Simulation summary

HSE06 ΔSCF on r2SCAN geometries predicts that an O atom (neighbours Ga at 1.89 Å (which has 4 O), Ga at 1.94 Å (4 O), Ga at 2.00 Å (6 O), Zn at 2.26 Å (5 O)) in a-InGaZnO (In:Ga:Zn = 1:4:1) (pristine, quenched model 8) (remark: not checked against measurements; a learned potential made the glass) has a core-electron binding energy shift ΔCEBE of O 1s from the O mean in the defect-free film of 0.21 eV.
HSE06 ΔSCF gives an O atom (bonded to 1 Al at 1.77 Å and 3 Zr at 2.00 to 2.72 Å; 2.2 Å from the defect's centre; 0.3 Å into the amorphous ZrO2 from the interface) at an O vacancy (charge 0; 0.5 Å into the amorphous Al2O3 from the interface) in a stack of amorphous Al₂O₃ with an amorphous ZrO₂ overlayer (remark: atoms' shifts narrowly missed their lab check; one small model of the interface) an E_B − ⟨E_B⟩ for O 1s (average taken inside the amorphous ZrO₂ without the defect) of 0.78 eV.